crystal, case, functional, remark, "integrated IR intensity of a single line as high as the loss peak, per cell [km/mol]"
α-cristobalite SiO₂(101) with a single-silanol density of 4.9 nm⁻², "loss peak (mostly the O-H stretch of OH bonded to Si) in the infrared difference spectrum (after less before, reacting groups only, field normal to the surface, 20 cm-1 line width) of the step O-SiMe3* + Si2Cl6 → O-Si(SiCl3)Cl2* + SiMe3Cl (earlier: SiMe3(NMe2) binds at O-H and loses NMe2 as HNMe2; SiCl3 = trichlorosilyl), A_cell = 1.6 nm²", r2SCAN+rVV10, not checked against measurements; the product may have lower forms, 26